Calculated properties

ordered TiGa0.5Al0.5 (P4/mmm), +1.5% isotropic strain within the (001) plane by DFT-LDA => lowest optical phonon at the zone centre (negative if imaginary) 158.7 cm⁻¹
TiSnO4 (F-43m) by GGA-PBEsol => lowest optical phonon at the zone centre (negative if imaginary) -53.81 cm⁻¹, mean electronic relative permittivity 2.587, long-wavelength refractive index (mean over directions) 1.608, birefringence (extraordinary less ordinary index) 0.000